r2SCAN+rVV10 predicts that the reaction SnH4(g) → SnH3* + H* (dissociative adsorption) at the two atoms of one dimer (bare Ge and bare Ge) on clean Si(001)-2×1 (2.36 nm² cell) (remark: this method missed its lab check on barriers) has an activation barrier (from the adsorbed state) of 0.15 eV, a transition-state energy (relative to the separated reactants) of -0.46 eV and a reverse barrier of 1.55 eV. one-shot HSE06 on r2SCAN+rVV10 orbitals and geometries gives an isolated slab with 5 metal-atom layers built from bulk P42/nmc HfO2 in the (101) orientation (indexed on a 3.6 × 3.6 × 5.2 Å cell, with 2 × (O replaced by NH) on each face per 45 Å² cell) (remark: not checked against measurements; it may have no barrier to the lower form; sensitive to the arrangement of H; only metastable; the k-mesh can miss a band edge) an ionisation energy (mean of both faces) of 6.11 eV, an electron affinity (mean of both faces) of 1.02 eV and a calculated band gap (counting any surface states) of 5.09 eV. DFT-PBEsol gives layered hexagonal GaN alloyed with Sc (41.7% of the cation sublattice), flat layers imposed (clamped to the wurtzite phase's (0001) plane at -2% biaxial strain, one quasi-random Ga28Sc20N48 cell) (remark: not checked against measurements) a lattice constant a of 3.265 Å and a lattice constant c of 4.936 Å. scalar-relativistic CCSD(T) gives an isolated neutral N–Zn atom pair (lowest electronic state found, relative to the separate atoms) (remark: not checked against measurements) an interaction energy (0.9 Å apart) of 48.32 eV, an interaction energy (1 Å apart) of 30.20 eV, an interaction energy (1.1 Å apart) of 18.71 eV, an interaction energy (1.2 Å apart) of 11.18 eV, an interaction energy (1.3 Å apart) of 6.494 eV and an interaction energy (1.4 Å apart) of 3.647 eV. scalar-relativistic ωB97M-V gives an isolated neutral Cr–Ga atom pair (lowest electronic state found, relative to the separate atoms) (remark: not checked against measurements) an interaction energy (0.6 Å apart) of 651.8 eV, an interaction energy (0.7 Å apart) of 381.7 eV, an interaction energy (0.8 Å apart) of 237.2 eV, an interaction energy (0.9 Å apart) of 150.8 eV, an interaction energy (1 Å apart) of 96.06 eV and an interaction energy (1.1 Å apart) of 61.47 eV. HSE06 on r2SCAN+rVV10 geometries predicts that a 4-layer stack of GaS in AbbA BccB AbbA BccB stacking (sites lettered from the bottom, anions in capitals) (remark: not checked against measurements) has a valence band maximum relative to the vacuum above (at Γ) of -6.271 eV, a share of the valence band maximum on layer 1 from the bottom of 13 %, a share of the valence band maximum on layer 2 from the bottom of 37 %, a share of the valence band maximum on layer 3 from the bottom of 37 %, a share of the valence band maximum on layer 4 from the bottom of 13 % and a conduction band minimum relative to the vacuum above (at M) of -3.701 eV. CCSD(T)//ωB97X-D3(BJ) predicts that the gas-phase dissociative electron attachment e⁻ + GaHCl → GaCl + H⁻ (remark: not checked against measurements) has a thermochemical threshold energy at 0 K of 0.21 eV. optB88-vdW//rev-vdW-DF2 gives scission of CH3CCH* into CH3CC* and H* on Si-terminated MnP-type RhSi(011) (cell axes ordered b < a < c) (remark: the same calculation in rev-vdW-DF2 missed its lab check) an activation barrier from the adsorbed reactant of 1.30 eV and an energy of the transition state relative to the gas-phase reactant of -0.76 eV.